Q: What does HSE06 on r2SCAN geometries give for a Zn atom (bonded to 4 O at 1.91 to 2.02 Å) (the lower in coupling of 2 such) in a-InGaZnO (In:Ga:Zn = 1:3:6) (defect-free, quenched sample 1) (remark: such values missed their lab check; a learned potential made the glass)?
A: The C_Q(⁶⁷Zn) is -21.0 MHz.

Task: estimate the rev-vdW-DF2//r2SCAN+rVV10 result for the reaction O-[C4H12NSi]* + Mo(NtBu)2(NMe2)2 → O-Mo(NtBu)2(NMe2)* + [C4H12NSi]NMe2 (Mo(NtBu)2(NMe2)2 = bis(tert-butylimido)bis(dimethylamido)molybdenum) at a full inhibitor layer of bis(dimethylamino)dimethylsilane (bound by SiMe2(NMe2)2 + H* → SiC4H12N* + C2H7N; 1.8 per nm²) on a-Al2O3 with a surface OH coverage of 7.2 per nm² (1.11 nm² cell) (remark: not checked against measurements; a higher saddle may lie on the way; an unconfirmed saddle; crowded by its periodic images; one patch of a glass that a learned potential made; the slab has a lower form).
Answer: surface reaction barrier starting from the adsorbed state 3.47 eV

Q: What does r²SCAN give for Au segregated at the Σ5 (310)[001] symmetric tilt grain boundary in fcc Cu (one solute atom per 0.81 nm²) (remark: not checked against measurements)?
A: The E(solute at its as-cleaved free-surface site) − E(solute on a substitutional site in bulk Cu) is -0.59 eV.

Task: estimate the optB88-vdW//r2SCAN+rVV10 result for the reaction Mo(cht)(CO)3 → Mo(cht)(CO)2* + CO* (Mo(cht)(CO)3 = tricarbonyl(cycloheptatriene)molybdenum) at a full inhibitor layer of trimethoxy(propyl)silane (bound by Si(nPr)(OMe)3 → SiC5H13O2* + CH2O* + ½ H2; 2.0 per nm²), less one molecule per cell, on clean Mo(110) surface (1.54 nm² cell) (remark: not checked against measurements; the inhibitors move aside, over an unknown barrier).
Answer: reaction energy before product desorption, relative to the separated reactants -5.20 eV

Task: estimate the r2SCAN+rVV10 result for an inhibitor layer of aniline (bound by aniline → C6H6N* + H*) on clean NiSi(010) (Pnma setting, b the shortest axis) (1.13 nm² cell, 0.9 molecules per nm²) (remark: the slab has a lower form).
Answer: electron work function 3.88 eV

Task: estimate the ωB97X-D3(BJ) result for the transition state of the gas-phase ligand exchange Ni(CH2CHCH2)Cp + Si2H6 → NiHCp + CH2CHCH2SiH2SiH3 (triplet path).
Answer: magnitude of the imaginary vibrational frequency 77 cm-1, r(Ni–Si) for the extra bond linking the two reactants 2.48 Å, order of the additional nickel-silicon bond between the two reacting species from Mayer analysis 0.36, total Hirshfeld charge of the reactant 1 fragment 0.20 e and net spin population on the first reactant fragment 1.86

Task: estimate the ωB97M-V//ωB97X-D3(BJ) result for gaseous Mo(CO)5(CNMe) (name: pentacarbonyl(methyl isocyanide)molybdenum) (remark: not checked against measurements; far from the other functionals).
Answer: adiabatic IP 7.15 eV

Q: What does ωB97M-V/C-PCM//B3LYP-D4 give for the aqueous cleavage of the Si-O bond of Si(CH3)3-OSi(OH)3 (a cluster model of a silylated oxide or low-k film) by HF with HCl (3 further explicit waters, etchant at 1 mol/L, its parts already together, direct path with no adduct) (remark: this method missed its lab check; the change with temperature is unreliable)?
A: The log10 of the per-bond transition state theory rate in s⁻¹ at 80 °C with 1 M preformed etchant complex is -2.2.

Task: estimate the a mean-field microkinetic model on rev-vdW-DF2 (worse than guessing on published processes) result for Ru growth on Ru(0001) by thermal ALD, half-cycle A: Ru3(CO)12, half-cycle B: N2O (doses: 10 Pa for 2 s then 100 Pa for 10 s, with 5 s purges) (remark: this model missed its lab check; the model has no sink for the precursor's carbon, so any that stays limits growth; rests on which adsorbates are assumed to crowd each other; the film may be impure).
Answer: T_low of the atomic layer deposition window, scanned from 50 to 400 °C 50 °C

Task: estimate the rev-vdW-DF2//r2SCAN+rVV10 result for the reaction C2H5* → H* + C2H4(g) (β-hydride elimination; the group's β H atom goes to a surface Ga atom that is two bonds from its site) at two neighbouring top atoms (Ga-C2H5 and Ga-H) on GaN(0001) with H background coverage around the reaction site (H on three top atoms in four, 1.05 nm² cell) (remark: not checked against measurements).
Answer: energy of reaction to the separated products 1.55 eV, energy change of reaction up to the adsorbed products 0.89 eV and desorption energy of the volatile product 0.67 eV

Task: estimate the r2SCAN+rVV10 result for the F interstitial in In4AsP3 (P-43m) (an ordered alloy).
Answer: Bader charge of the F atom in charge state -1 -0.85 e

Q: What does B3LYP-D4/C-PCM give for the intermediate in the aqueous oxidation of the Si-Ge bond of Si(OSiH3)(GeH3)2-GeH3 (a cluster model of SiGe under its native oxide) by HO2⁻ (3 further explicit waters, etchant at 1 mol/L, multistep oxidation; at this point: adduct)?
A: The r(Si–Ge_leaving) is 2.406 Å.

Q: What does r2SCAN+rVV10 give for wurtzite GaN alloyed with Mg and Hf at 16.7% and 16.7% of the cation sites, respectively ((0001) film at +2% biaxial strain, one quasi-random Ga32Mg8Hf8N48 cell, single domain)?
A: The clamped-ion piezoelectric constant e33 is -0.66 C m⁻², the internal-relaxation part of the piezoelectric stress coefficient e33 is 3.00 C m⁻² and the C33 (clamped-ion) is 365 GPa.

Task: estimate the LAK on r2SCAN geometries result for an O atom (bonded to 1 In and 2 Ga; 3.10 Å from the defect) at an O vacancy (charge +2; the missing O was bonded to 1 In, 1 Ga and 1 Zn; nearest metals Zn at 2.3 Å, Zn at 2.8 Å, Ga at 3.0 Å, Ga at 3.0 Å and In at 3.2 Å) in a-InGaZnO4 (cooling rate 3 K/ps) (remark: such values missed their lab check; a learned potential made the glass).
Answer: ¹⁷O quadrupole coupling constant (C_Q) 4.76 MHz

Task: estimate the optB88-vdW//rev-vdW-DF2 result for the reaction SiIN(CH3)2* → SiN(CH3)2* + I* on Si-terminated C49-TiSi2(021) (axes a < c < b) (remark: the same calculation in rev-vdW-DF2 missed its lab check).
Answer: activation barrier relative to the adsorbed reactant 0.30 eV

Task: estimate the r²SCAN result for wz-ZnO with a cation-site Ca concentration of 8.33% (stress-free, one quasi-random Zn44Ca4O48 cell) (remark: not checked against measurements).
Answer: a lattice parameter 3.281 Å and c lattice parameter 5.224 Å

Task: estimate the r2SCAN+rVV10//rev-vdW-DF2 result for surface decomposition of SiHCl3* to SiCl3* + H* on the Si termination of Mo5Si3(110) (remark: not checked against measurements).
Answer: reaction energy with each species adsorbed separately -1.29 eV

Task: estimate the r²SCAN result for wurtzite Al0.67Sc0.33N alloyed with Ca and Si at 8.33% and 8.33% of the cation sites, respectively (stress-free, one quasi-random Al24Sc16Si4Ca4N48 cell, single domain) (remark: not checked against measurements).
Answer: C11 273 GPa, C12 139 GPa, C13 123 GPa, C33 198 GPa and C44 91 GPa

Q: What does HISS + transition-state theory with r2SCAN prefactors give for O-vacancy defect in an a-In-Ga-O film composition of In:Ga = 2:1 (atomic) (180-atom sample no. 2) (remark: a learned potential made the glass; not checked against measurements)?
A: The Ea of defect diffusion in charge state +2, 100–400 °C is 1.33 eV and the log₁₀(D₀ / cm² s⁻¹) for charge state +2, 100–400 °C is -1.3.

Q: What does transition-state theory on ωB97M-V//r2SCAN+rVV10 give for the reaction O-H* + Hf(MeCp)2Me(OMe) → O-Hf(MeCp)2Me* + MeOH (Hf(MeCp)2Me(OMe) = methoxo(methyl)bis(methylcyclopentadienyl)hafnium) at a full inhibitor layer of bis(dimethylamino)dimethylsilane (bound by SiMe2(NMe2)2 + H* → SiC4H12N* + C2H7N; 1.7 per nm²), less one molecule per cell, on a-HfO2 with a surface OH coverage of 6.7 per nm² (1.19 nm² cell, gas at 10 Pa) (remark: not checked against measurements; one patch of a glass that a learned potential made; with estimated vibrations)?
A: The Arrhenius activation energy referenced to the adsorbed state at 250 °C is 1.01 eV, the log10 of the first-order rate constant for reaction of the adsorbed species, in s⁻¹, at 250 °C is 0.1 and the decadic logarithm of the reaction probability per incident molecule at 250 °C is -4.8.

Q: What does PBE0-D3(BJ)//ωB97X-D3(BJ) give for the gas-phase dissociative ionization e⁻ + GaMe2(O2CH) → GaMe(O2CH) + CH3⁺ + 2 e⁻ (remark: not checked against measurements)?
A: The thermochemical threshold Eth(0 K) is 13.23 eV.

Task: estimate the ωB97M-V/C-PCM//B3LYP-D4 result for the aqueous cleavage of the Si-Ge bond of Si(OSiH3)(GeH3)2-GeH3 (a cluster model of SiGe under its native oxide) by F⁻ (3 further explicit waters, etchant at 1 mol/L, associative path) (remark: this method missed its lab check; no saddle was found, so a constrained structure stands in for it).
Answer: Gibbs free energy of TS2 (Si–Ge bond cleavage) relative to the separated reactants at 25 °C 41.2 kJ mol⁻¹

Q: What does r2SCAN+rVV10 give for an O vacancy near the interface of amorphous SiO2 on monolayer MoS2 (2.5 Å into the amorphous SiO2 from interface 1, total charge 0, reaction: Si-Si + H2O → Si-OH + H-Si) (remark: one path at one site in one model; the reactants have a lower arrangement; not checked against measurements)?
A: The initial-state energy relative to the isolated neutral site and gas-phase H2O is -0.59 eV.

Task: estimate the r2SCAN+rVV10 result for the reaction imidazole → N2C3H3* + H* (by N-H scission, opening one of the surface's Si-N bonds) on amorphous Si3N4 surface with 4.3 NH2 nm⁻² and 4.3 NH nm⁻² (1.16 nm² cell) (remark: this method missed its lab check on barriers; its edge-sharing tetrahedra may be unusually reactive; one patch of a glass that a learned potential made; the slab has a lower form).
Answer: surface reaction barrier starting from the adsorbed state 1.09 eV and ETS relative to the separated reactants 0.13 eV

Q: What does ωB97X-D3(BJ) give for gaseous NiF(OH) (name: fluoro(hydroxo)nickel)?
A: The harmonic wavenumber of normal mode 1 of 6 in order of increasing frequency is 141 cm-1, the harmonic wavenumber of normal mode 2 of 6 in order of increasing frequency is 152 cm-1, the harmonic wavenumber of normal mode 3 of 6 in order of increasing frequency is 463 cm-1, the harmonic wavenumber of normal mode 4 of 6 in order of increasing frequency is 632 cm-1, the harmonic wavenumber of normal mode 5 of 6 in order of increasing frequency is 808 cm-1 and the harmonic wavenumber of normal mode 6 of 6 in order of increasing frequency is 3946 cm-1.

Q: What does ωB97M-V/SMD//B3LYP-D4 give for the attack of F⁻(aq) that cleaves the Sn–O linkage in Sn(OH)3–OSi(OH)3 (a molecular model of tin silicate) (3 further explicit waters, etchant at 1 mol/L, a path on which the metal first binds the new group) (remark: this method missed its lab check; the change with temperature is unreliable; the metal has fewer neighbors than in many solids, so may react far more easily than its film; the metal may hold too few waters; ωB97M-V's barriers on metals are below measured ones; forms with a further bridge, which can be much lower, were left out)?
A: The Gibbs free energy of activation ΔG‡ at 80 °C for the greatest climb from the reactants or any previously reached minimum is 36.5 kJ mol⁻¹ and the decadic logarithm of the Eyring–Polanyi rate per bond in s⁻¹ at 80 °C with etchant at 1 mol dm⁻³ is 7.5.

Q: What does CCSD(T)//ωB97X-D3(BJ) give for the gas-phase ion-pair formation e⁻ + CpH → C5H5⁺ (SMILES [C]1=CCC=C1) + H⁻ + e⁻ (parent molecule: cyclopentadiene) (remark: not checked against measurements)?
A: The thermochemical threshold Eth(0 K) is 12.35 eV.

Q: What does r2SCAN+rVV10 give for the reaction Sn (adatom) + Al (top layer) → Sn (top layer) + Al (adatom) (an adatom's exchange into the top layer) on bare AlAs(110) (1.36 nm² cell) (remark: not checked against measurements; a structure isn't fully relaxed)?
A: The barrier height is 1.63 eV and the barrier for the reverse reaction is 0.98 eV.

Q: What does scalar-relativistic r2SCAN give for an isolated pair of neutral Li and Xe atoms (lowest electronic state found)?
A: The energy gap between the two lowest electronic configurations found at 0.1 Å is 0.07 eV, the energy gap between the two lowest electronic configurations found at 0.25 Å is 0.83 eV, the energy gap between the two lowest electronic configurations found at 0.3 Å is 0.95 eV, the energy gap between the two lowest electronic configurations found at 0.6 Å is 0.91 eV and the energy gap between the two lowest electronic configurations found at 0.7 Å is 0.91 eV.

Q: What does r2SCAN+rVV10//rev-vdW-DF2 give for the reaction IrCl(CO)3* + AlCl3* → Ir(CO)3* + AlCl4* on Al/Ir-terminated IrAl(110) (remark: this method puts whole depositions too far uphill)?
A: The reaction energy with each species adsorbed separately is -0.02 eV.

Q: What does ωB97M-V//ωB97X-D3(BJ) give for the gas-phase dissociation Mg(EtCp)2 → Mg(EtCp) + EtCp (remark: not checked against measurements)?
A: The 0 K bond dissociation energy is 3.51 eV.

Task: estimate the LAK on r2SCAN geometries result for an O atom (bonded to 4 Zn; 3.89 Å from the defect) at an O vacancy (charge 0; the missing O was bonded to 2 In and 3 Zn; nearest metals Zn at 2.0 Å, In at 2.0 Å, Zn at 2.1 Å, In at 2.2 Å and Zn at 2.5 Å) in amorphous InZnO_x (In/Zn = 1/2) (remark: such values missed their lab check; a learned potential made the glass; it may ionize in a larger cell).
Answer: ¹⁷O quadrupole coupling constant (C_Q) 2.35 MHz